DFT results

## MgHfAl in Cmcm, no. 63
r2SCAN meta-GGA results
mass per unit volume: 6.34 g/cc
decomposition energy ΔEd (compound minus competing phases): 30 meV per atom
cohesion energy: 4.17 eV per atom
density of states at the Fermi energy: 0.48 per eV per atom